Simulation summary

hybrid DFT (HSE06) gives Hg$_3$SnSe$_4$ (I-42m) (ε_[100] = -1%, uniaxial) an atomic volume of 31.6 Å^3/atom. DFT (PBEsol) gives Al$_7$Cu$_2$Co$_5$ (P4/mmm) an atomic volume of 11.7 Å^3/atom. DFT (PBEsol) gives NiTa$_2$As (P2$_1$/m) an atomic volume of 15.0 Å^3/atom. DFT (PBEsol) gives Ta$_5$Sc (Cm) (at 1 GPa) an atomic volume of 18.3 Å^3/atom.